{"formula": "Sn3PtS6Se2", "sg": "P3m1", "xc": "rVV10", "volume [Å³/atom]": 23.5}
{"formula": "CaSnS2", "sg": "P4/mmm", "case": "+1.5% biaxial strain in the (001) plane", "xc": "DFT-PBEsol", "volume [Å³/atom]": 23.7}
{"formula": "Ir4Sb4TeSe3", "sg": "R3", "xc": "SOGGA", "volume [Å³/atom]": 20.0}
{"formula": "In8NP7", "sg": "P-4m2", "xc": "r2SCAN+D4", "volume [Å³/atom]": 24.0}